Simulation summary

| compound | case | functional | remark | adsorption energy with surface reaction, referenced to the gas-phase molecule (exothermic negative) [eV] |
|---|---|---|---|---|
| AlEt3 adsorbed on bare anatase TiO2(101) | coverage 0.86 per nm², reacted: split into AlC4H10 (on O and Ti) and C2H5 (on O), 1 Al-C bond opened | rev-vdW-DF2//r2SCAN+rVV10 | not checked against measurements; electrons probably enter the slab's conduction band, so it's sensitive to the cell and method; counts from the monomer, though the vapour can be largely dimers; other products may be lower | -2.29 |
| Al2Cl6 on the (101) face of low-cristobalite SiO2 bearing 4.9 single silanol groups per nm² | coverage 0.61 per nm², reacted: split into 2 × AlCl3 (on O), 2 Al-Cl bonds opened | r2SCAN+rVV10 | this method missed its lab check; other products may be lower | -1.90 |
| atomic N on OH-terminated amorphous Al2O3 (7.2 OH nm⁻²) | coverage 0.90 per nm², reacted: NH (with H from the surface, on O) | ωB97M-V//r2SCAN+rVV10 | not checked against measurements; one small patch, and a learned potential made the glass; the surface is metastable, as it has a lower form; other products may be lower | -2.06 |
| CF2 adsorbed on the bare (0001) facet of Ti | coverage 0.84 per nm², reacted: split into C (on Ti) and 2 × F (on Ti), 2 C-F bonds opened | r2SCAN+rVV10 | this method missed its lab check; the slab's magnetism is unchecked; the slab's magnetism is probably much exaggerated; other products may be lower | -9.74 |
| HfBr4 adsorbed on amorphous Si3N4 with 4.3 NH2 and 4.3 NH per nm² | coverage 0.86 per nm², reacted: split into HfBr3 (on N) and Br (on Si), 1 Br-Hf bond opened | HSE06-D3//r2SCAN+rVV10 | not checked against measurements; one small patch, and a learned potential made the glass; the surface is metastable, as it has a lower form; other products may be lower | -2.62 |
| HCl adsorbed on bare Si(100), with buckled dimers (p(2×2)) | coverage 0.85 per nm², reacted: split into Cl (on Si) and H (on Si), 1 Cl-H bond opened | rev-vdW-DF2//r2SCAN+rVV10 | the same calculation in r2SCAN+rVV10 missed its lab check; other products may be lower | -2.66 |
| ZrCl4 adsorbed on a bare CoSi2(111) slab with a Si-Co-Si surface trilayer | coverage 0.91 per nm², reacted: split into ZrCl3 (on Co and Si) and Cl (on Co and Si), 1 Zr-Cl bond opened | vdW-DF2 | not checked against measurements; other products may be lower | -0.52 |
| HCl adsorbed on GaN(10-10), with one F on each top Ga and one H on each top N | coverage 1.01 per nm², reacted: split into Cl (on Ga) and HF (with F from the surface, unbound), 1 Cl-H bond opened | ωB97M-V//r2SCAN+rVV10 | not checked against measurements; other products may be lower | -0.85 |
| H2S on GaAs(110) with OH on all top Ga sites and H on all top As sites, one per site | coverage 0.74 per nm², reacted: split into SH (on Ga) and H (on O), 1 S-H bond opened | RPBE-D3//r2SCAN+rVV10 | not checked against measurements; the surface is metastable, as it has a lower form; other products may be lower | -0.59 |
| atomic N adsorbed on Ge(100)-(2×1), with one H on each dimer atom | coverage 0.78 per nm², reacted: NH (with H from the surface, on Ge) | rev-vdW-DF2//r2SCAN+rVV10 | not checked against measurements; other products may be lower | -4.16 |
| SiCl4 on clean amorphous HfO2 | coverage 0.84 per nm², reacted: split into SiCl2 (on O) and 2 × Cl (on Hf), 2 Si-Cl bonds opened | ωB97M-V//r2SCAN+rVV10 | not checked against measurements; one small patch, and a learned potential made the glass; other products may be lower | -3.43 |
| SiH4 on Ir(111) precovered with 0.25 ML O in fcc sites, (2×2) cell | coverage 0.98 per nm², reacted: split into SiH2 (on Ir and O) and 2 × H (on Ir), 2 Si-H bonds opened | vdW-DF2 | not checked against measurements; the product may have another structure in this method; other products may be lower | -1.25 |
| SiCl4 on wurtzite-type ZnO(10-10) bearing 3.0 singly coordinated OH, 3.0 bridging OH and 3.0 molecular H2O per nm² | coverage 0.75 per nm², reacted: split into SiOHCl3 (with OH from the surface, unbound) and Cl (on Zn), 1 Si-Cl bond opened | RPBE-D3//r2SCAN+rVV10 | not checked against measurements; other products may be lower | -1.54 |
| CoCp(CO)2 adsorbed on bare Ru(0001) | coverage 0.99 per nm², reacted: split into CoC6H5O (on Ru) and CO (on Ru), 1 Co-C bond opened | r2SCAN+rVV10 | this method missed its lab check; other products may be lower | -4.27 |
| SiH3(NMe2) adsorbed on bare amorphous InGaZnO4 | coverage 0.86 per nm², reacted: split into SiC2H8N (on O and Zn) and H (on Ga), 1 Si-H bond opened | HSE06-D3//r2SCAN+rVV10 | not checked against measurements; one small patch, and a learned potential made the glass; other products may be lower | -3.18 |
| BuNH2 adsorbed on TiN(111), with a full layer of O in the places of the next N, and H on one O in three | coverage 1.08 per nm², reacted: C4H12N (with H from the surface, unbound) | rev-vdW-DF2 | not checked against measurements; an idealized termination; other products may be lower | -1.15 |
| TiCl4 on clean Si0.5Ge0.5(100)-p(2×2) with buckled dimers | coverage 0.82 per nm², reacted: split into TiCl3 (on Ge and Si) and Cl (on Si), 1 Ti-Cl bond opened | rev-vdW-DF2//r2SCAN+rVV10 | the same calculation in r2SCAN+rVV10 missed its lab check; one random arrangement of the alloy; other products may be lower | -1.79 |
| HI adsorbed on bare W(110) | coverage 0.88 per nm², reacted: split into I (on W) and H (on W), 1 I-H bond opened | rev-vdW-DF2 | the same calculation in r2SCAN+rVV10 missed its lab check; other products may be lower | -3.24 |